[DFT-HSE06] ordered Ba0.8Ca0.2Se (space group R-3m, No. 166): density = 4.762 g/cm³, mean distance to the nearest neighbour = 3.232 Å, lattice constant a = 4.592 Å, lattice constant c = 56.38 Å, mean distance from the Se site to its 6 nearest neighbours = 3.252 Å
[DFT-r2SCAN] C1 Ge1 Mo1 Sn1 (space group P-4m2, No. 115): density = 6.525 g/cm³, mean distance to the nearest neighbour = 2.244 Å, lattice constant a = 3.481 Å, lattice constant c = 12.57 Å, mean distance from the Mo site to its 2 nearest neighbours = 1.994 Å
[DFT-r2SCAN] Ru2W2CN (space group I-4m2): density = 13.82 g/cm³, mean distance to the nearest neighbour = 2.051 Å, lattice constant a = 4.220 Å, lattice constant c = 8.037 Å, mean distance from the Ru site to its 3 nearest neighbours = 2.123 Å
[DFT-r2SCAN] IrNiGeSi (space group Pmc21): density = 10.55 g/cm³, mean distance to the nearest neighbour = 2.355 Å, lattice constant a = 3.433 Å, lattice constant b = 5.952 Å, lattice constant c = 5.418 Å, mean distance from the Ir site to its 10 nearest neighbours = 2.633 Å